First-principles data

monoclinic HfO2, indium atom occupying a hafnium lattice site adjacent to the lithium interstitial, charge -1, spin 1/2, about C1 symmetry, nucleus: O with 4 Hf at 2.14 to 2.24 Å, 3.84 Å from the atom with the most spin / r2SCAN on HSE06 geometries (remark: this charge is never the stable one; in a test radical the isotropic part was over 25% off the all-electron value) / a_iso(¹⁷O) -4.91 MHz / axial component of the ¹⁷O hyperfine tensor, (A∥ − A_iso)/2 -3.37 MHz
freestanding (100)-oriented cubic fluorite CeO2 (Fm-3m) film 6 cation layers thick, with 1 × (O replaced by NH) on each face per 29 Å² cell / r2SCAN on r2SCAN+rVV10 geometries (remark: not checked against measurements) / specific surface energy (mean of both faces, relative to the crystal and free NH3 and H2O at 0 K) 2.35 J/m^2 / energy relative to the bulk cubic (fluorite, Fm-3m) phase and free NH3 and H2O at 0 K 718.6 meV per cation / substitution energy relative to the clean slab, per O replaced by NH, with NH3 as reactant and H2O as by-product (negative if exothermic) 1.235 eV
hydroxylated α-Al2O3(0001), with 15.3 bridging OH per nm², N atom (in C4H13AlNO; bonded to 3 C and Al) of the adsorbed product of the step O-AlH2(NEtMe2)* + H2O → O-AlH(OH)(NEtMe2)* + H2 (earlier: AlH3(NEtMe2) binds at O-H and loses H as H2), coverage 0.73 per nm² / PBEsol ΔSCF on r2SCAN+rVV10 geometries (remark: its lab check passed, but had no case like this; the product may have lower forms) / binding energy Eb of the nitrogen 1s level with respect to the vacuum level of the surface without adsorbates (calibrated to one measured line) 404.29 eV
Hf(HCl)Cp2NCl adsorbed on Hf/N-terminated HfN(100) / rev-vdW-DF2 (remark: some starts fell apart, so it may be short-lived) / Bader charge on the adsorbate (net) -1.31 e / adsorption-induced work function shift Δφ for a surface area of 1.54 nm² per adsorbate 0.25 eV / highest-frequency harmonic mode of the adsorbate 3160 cm^-1
adsorbate-free rutile GeO2(110), etch step CHF3(g) → CHF2 (on 1 O) + F (on 1 Ge) (CHF3 breaking its C-F bond), 1.07 nm² cell / HSE06-D3(BJ)//r2SCAN+rVV10 (remark: not checked against measurements; sensitive to the slab's thickness) / initial-state adsorption energy Ead (negative for binding) -0.49 eV / product energy relative to the separated reactants -1.52 eV
beta-Ga2O3 (space group C2/m), Hf on Ga's site next to a vacancy of Ga, charge 0, spin 1, on the Ga site with 4 O at a mean 1.84 Å and the Ga site with 4 O at a mean 1.84 Å, about C2h symmetry, nucleus: O with 4 Ga at 1.88 to 2.10 Å, 2.77 Å from the atom with the most spin, mean of 4 alike / r2SCAN on HSE06 geometries (remark: in a test radical the isotropic part was over 25% off the all-electron value) / a_iso(¹⁷O) -2.24 MHz / axial component of the ¹⁷O hyperfine tensor, (A∥ − A_iso)/2 -2.75 MHz
ZnTe (space group F-43m), B on Zn's site, charge +1, no free-carrier scattering, 1e20 defects/cm³, 300 K, relaxation-time approximation / HSE06 (partly with r2SCAN force constants) + T-matrix and Boltzmann transport (remark: the same calculation in r2SCAN missed its lab check on dopants that give free carriers; the defect's scattering is probably a little low) / ν at 50% cumulative κL 0.89 THz / cutoff phonon mean free path for 50% accumulation of κ_lat 430 nm
vapor-phase conversion of Rh(CH2CHCH2)(CO) into RhH(CH2CHCH2)(SiCl3)(CO) via SiHCl3 oxidative addition / collision theory for hard spheres 5 Å across (remark: not checked against measurements; no saddle was found, and the real rate may be far lower; may be far slower at low pressure) / upper-bound log₁₀[k∞(100 °C)/(cm³ molec⁻¹ s⁻¹)] -9.6 / upper-bound log₁₀[k∞(200 °C)/(cm³ molec⁻¹ s⁻¹)] -9.5 / upper-bound log₁₀[k∞(300 °C)/(cm³ molec⁻¹ s⁻¹)] -9.5 / upper-bound log₁₀[k∞(400 °C)/(cm³ molec⁻¹ s⁻¹)] -9.5
hydroxylated wurtzite ZnO(0001) surface with a bridging OH density of 5.6 nm⁻², reaction O-GaEt2* + H2O → O-GaEt(OH)* + C2H6 (co-reactant's ligand exchange; following O-H* + GaEt3 → O-GaEt2* + C2H6; the grafted Ga is bonded to one O and one OH of the surface), 1.08 nm² cell / rev-vdW-DF2//r2SCAN+rVV10 (remark: r2SCAN+rVV10 missed its lab check on barriers; a higher saddle may lie on the way; the barrier may be largely the molecule's release from another site; the polar slab has an unscreened field; the saddle covers only a later part of the step; the saddle covers only part of the step) / ΔE‡_rev (adsorbed products) 1.39 eV
GaAs, gold atom occupying a gallium lattice site, in its lowest form at each charge / DD-r2SCAN / lowest eigenvalue of the elastic dipole tensor in charge state -1, with the Fermi level at the VBM (positive for lattice expansion) -1.7 eV / middle principal elastic dipole moment at charge -1, Fermi level at VBM (sign convention: positive expands the crystal) 3.8 eV / largest principal elastic dipole component, q = -1, Fermi level referenced to and set at the VBM (positive sign for lattice dilation) 3.8 eV
Cl-terminated Si(100)-(2×1) (one Cl per dimer atom), one impact of a neutral 75 eV Ar atom, incident along the normal, aimed at a point 0.1 Å from the highest Si atom, on a line that passes 0.75 Å from Cl 1.9 Å above the top and 0.10 Å from Si at the top, slab at 0 K, depths below the host's highest atom, negative above it / r2SCAN molecular dynamics (remark: one trajectory, not a mean) / shortest projectile–atom distance in the 0.7 fs snapshot 3.65 angstrom / shortest projectile–atom distance in the 4.1 fs snapshot 3.02 angstrom / shortest projectile–atom distance in the 7.5 fs snapshot 2.40 angstrom / shortest projectile–atom distance in the 11 fs snapshot 1.81 angstrom / shortest projectile–atom distance in the 14.8 fs snapshot 1.38 angstrom / shortest projectile–atom distance in the 15.7 fs snapshot 1.35 angstrom
wurtzite GaN (space group P63mc), Li on Ga's site next to Mn on Ga's site, charge 0, spin 1, about Cs symmetry, nucleus: Ga with 4 N at 1.92 to 2.03 Å, 3.19 Å from the atom with the most spin, mean of 2 alike / r2SCAN on HSE06 geometries / CQ(⁶⁹Ga) 22.6 MHz / N↑ − N↓ in the atom's Voronoi cell 0.009 electrons
clean Ni(111), ordered monolayer of the carboxylic acid C13H23F3O2 (R-COOH → RCOO* + ½ H2, R = 12,12,12-trifluorododecyl), 3.85 molecules per nm², 1 per cell / r2SCAN+rVV10 on rev-vdW-DF2 geometries (remark: this kind of calculation missed its lab check; such changes were mostly too negative) / work-function modification Δϕ due to the coating -0.48 eV
Ga3AlP4 (space group P-43m), interstitial W, an ordered alloy / HSE06 (remark: a lower state may be missing; this method missed its lab check on levels) / zero-phonon line for hole capture in charge state 0 1.16 eV / relaxation energy for hole capture in charge state 0 0.14 eV / mean phonon energy of the q → q + 1 hole-capture transition with q = 0 35 meV / lower bound to the Huang-Rhys S factor for hole capture at a centre in charge state 0 4.1 / classical barrier for nonradiative hole capture in charge state 0 1.81 eV / luminescence peak if a centre of charge 0 captures a hole radiatively 1.02 eV
h-BN, aluminum atom occupying a boron lattice site adjacent to a boron-on-nitrogen antisite defect, at the measured lattice, charge -1, spin 1/2, about Cs symmetry, nucleus: N with 2 B at 1.41 Å and 1 Al at 1.77 Å, 3.13 Å from the atom with the most spin, mean of 2 alike / r2SCAN on HSE06 geometries / CQ(¹⁴N) -1.96 MHz / N↑ − N↓ in the atom's Voronoi cell 0.016 electrons
(0001)-oriented α-quartz SiO2 taken from a bare surface of siloxane bridges to a loading of 7.0 adsorbed HCl per nm², removal of one surface atom as SiCl4(g), 1.44 nm² cell / RPBE//r2SCAN+rVV10 (remark: not checked against measurements; a rebuilt layer, which a real surface needn't reach; an upper bound) / E_removal (easiest site found, any ligands from the surface) 1.25 eV
SiH3SiH2 on tetragonal WSi2(112), Si-terminated, precovered with CH3 (4.8 nm⁻²), 1.24 nm² cell / RPBE//rev-vdW-DF2 (remark: the same calculation in rev-vdW-DF2 missed its lab check on clean surfaces; the layer rearranges into a higher form than its reference, and a lower one may exist) / reaction energy of formation from gaseous SiH4 and gaseous H2 1.58 eV / adsorption energy difference from the bare surface (positive if weaker) 1.99 eV
edge-site SiH(OH)-Si bond of a Si10 cluster model of H-terminated Si(100), oxidized in water by H2O2 + F⁻, 3 further explicit waters, etchant at 1 mol/L, its parts already together, multistep oxidation / ωB97M-V/SMD//B3LYP-D4 (remark: this method missed its lab check) / relative Gibbs energy of the pre-reactive complex (25 °C, separated reactants as zero) 5.2 kJ mol⁻¹ / G(TS1) − ΣG(isolated reactants) at 25 °C (Si–O bond formation and 2 H transfers) 58.9 kJ mol⁻¹ / Gibbs energy of the addition intermediate at 25 °C measured from the isolated reactants 48.0 kJ mol⁻¹ / G(TS2) − G(separated reactants) at 25 °C (TS2: Si–O formation, Si–Si and O–O cleavage, 2 H transfers) 57.1 kJ mol⁻¹ / Gibbs free energy change from the separated reactants to the product complex at 25 °C -489.5 kJ mol⁻¹
diamond (C), magnesium at a substitutional site adjacent to the vacancy, charge -2, spin 1, about D3d symmetry / HSE06 (remark: such values missed their lab check; not corrected for spin contamination) / spin-spin contribution to the zero-field splitting D 970 MHz / magnitude of the zero-field splitting parameter E (spin-spin contribution only) 0.00 MHz
reaction Rh(CH2CHCHCH2)(Cp)* → Rh(CH2CHCHCH)(Cp)* + H* on Rh(111) precovered with 12.7 H per nm², 1.57 nm² cell / r2SCAN+rVV10//rev-vdW-DF2 (remark: the same calculation in rev-vdW-DF2 missed its lab check on clean surfaces' barriers; an adsorbate's ring lies on the surface, and has nearly left its metal; an adsorbed state may be short-lived; the slab's lower magnetic state isn't used) / reaction barrier measured from the adsorbed reactant 1.11 eV
gaseous InCl(NEt2), name: chloro(diethylamido)indium / binary-encounter-Bethe (BEB) theory on G0W0 levels//ωB97X-D3(BJ) (remark: not checked against measurements) / Maxwellian electron-impact ionization rate coefficient at Te = 2 eV 8.4e-16 m³/s / Maxwellian electron-impact ionization rate coefficient at Te = 3 eV 5.9e-15 m³/s / Maxwellian electron-impact ionization rate coefficient at Te = 5 eV 3.5e-14 m³/s / Maxwellian electron-impact ionization rate coefficient at Te = 10 eV 1.7e-13 m³/s
V_Si near the fully strained Si0.5Ge0.5/Si(001) heterointerface, 4.8 Å into the Si from interface 1, at a site bonded to 4 Si / TASK (remark: one site in one model; the same calculation in HSE06 missed its lab check) / defect transition level (0/-1) above EV of Si0.5Ge0.5 0.11 eV / defect transition level (-1/-2) above EV of Si0.5Ge0.5 0.18 eV
bare amorphous InGaZnO4, F atom (in a molecule with no bond to the surface; bonded to C; one of 8 alike) of intact adsorbed octafluorocyclobutane, coverage 0.86 per nm² / r2SCAN on r2SCAN+rVV10 geometries (remark: one small patch, and a learned potential made the glass) / net Bader charge of the fluorine atom in the ground state -0.65 e / Bader charge of F with the core hole (hole charge included) 0.07 e / number of electrons gained by the adsorbate on core-hole formation from Bader analysis, which overestimates the charge transfer 0.07 / CLS_max − CLS_min for F 1s over like atoms (initial state) 0.38 eV
heavily doped ZnSe (F-43m) with 3.12% substitution of Se by Sb ([Sb] = 6.9×10²⁰ cm⁻³), periodic array of neutral dopants, at the undoped r2SCAN lattice, site symmetry -43m, no spin-orbit coupling / TASK on r2SCAN geometries (remark: not checked against measurements; another form is close in energy, and other methods may prefer it; its carriers are neither clearly free nor bound; the valence band edge is ill-defined) / theoretical minority-channel Sb p gap-level centroid, E − E_VBM 0.37 eV / theoretical E − EV at the bottom of the minority-spin Sb p gap level 0.20 eV / theoretical upper band edge of the in-gap Sb p level (minority spin) above the VB edge 0.51 eV / minority-spin in-gap Sb p level occupation 68 % / Sb character of the minority-spin Sb p level in the band gap 39 %
Ge(100)-(2×1):H with one H on each dimer atom, etch step (*Ge)2GeF2 + F(g) → (*Ge)GeF3 + *Ge• (F• breaking the Ge-Ge back bond; once the site has reacted with 1 HF), 1.28 nm² cell / r2SCAN+rVV10 (remark: its electronic state is in doubt) / new Ge–F bond length in the product 1.74 angstrom
reaction of SnH(CH3)3 with H2 to form SnH2(CH3)2 and CH4 in the gas phase / PW6B95-D3(BJ)//ωB97X-D3(BJ) (remark: the same calculation in ωB97M-V missed its lab check on activation energies) / Δ‡H at 298 K (singlet PES, referenced to separated reactants) 266.3 kJ mol⁻¹
monoclinic (P21/c) Hf0.5Zr0.5O2 with Al on 3.12% of the cation sites and P on 3.12% of the cation sites, stress-free, one quasi-random Hf15Zr15AlPO64 cell / HSE06 (remark: not checked against measurements) / shortest pseudocubic lattice parameter 5.118 angstrom / intermediate pseudocubic lattice parameter 5.156 angstrom / longest pseudocubic lattice constant 5.349 angstrom
bare Mo(110), band of the C-H stretch of CH3 bonded to Mo and Si (the highest in wavenumber of 3 such; 2 modes per cell) at the reacting site after the step SiHMe3 → SiMe3* + H*, 1.1 nm² cell / r2SCAN+rVV10 (remark: such values missed their lab check in r2SCAN+rVV10; the product may have lower forms) / intensity-weighted centroid of the harmonic frequencies 3024 cm^-1 / fundamental frequency in the Morse oscillator model 2894 cm^-1 / harmonic frequency with H replaced by D 2194 cm^-1
gas-phase dissociation InCl2(hfac) → InCl(hfac) + Cl, hfac: hexafluoroacetylacetonato / B2GP-PLYP-D3(BJ)//ωB97X-D3(BJ) (remark: not checked against measurements) / energy required to break the bond at T = 0 K 3.82 eV
beta-Si3N4 (space group P6_3/m), palladium atom occupying a silicon lattice site, charge -1, spin 3/2, about Cs symmetry, nucleus: Si with 4 N at 1.68 to 1.75 Å, 2.96 Å from the atom with the most spin / HSE06 (remark: the ground state is unsure; the isotropic part lacks core polarization) / isotropic hyperfine constant a(²⁹Si) 2.19 MHz / anisotropic ²⁹Si hyperfine constant b (A∥ = a + 2b) 0.40 MHz
amorphous In-Ga-Zn oxide (In:Ga:Zn = 1:3:6), Zn atom (bonded to 5 O; 2.29 Å from the defect) at an O vacancy with one H 3.7 Å away (charge -1; as H on metal; the missing O was bonded to 1 Ga and 3 Zn; the metals nearest to the vacant site are Ga at 1.3 Å, Ga at 1.7 Å, Zn at 2.3 Å, Zn at 3.3 Å and Zn at 3.4 Å) / HSE06 on r2SCAN geometries (remark: such values missed their lab check; a learned potential made the glass; metals trap two of the electrons, and in HSE06 such forms are almost never as stable as charge +1) / ⁶⁷Zn quadrupolar coupling constant C_Q 18.4 MHz
interstitial oxygen close to the interface of SiO2 with the (11-20) face of 4H-SiC, 1.7 Å into the amorphous SiO2 from interface 1, bonded to 1 O + 1 Si at charge 0, bonded to 2 Si at charge -2 / TASK (remark: one site in one model; its rebonding leaves an atom further out short of a bond; its depth differs with its charge; the same calculation in HSE06 missed its lab check) / -1/-2 CTL referenced to the 4H-SiC VBM 1.47 eV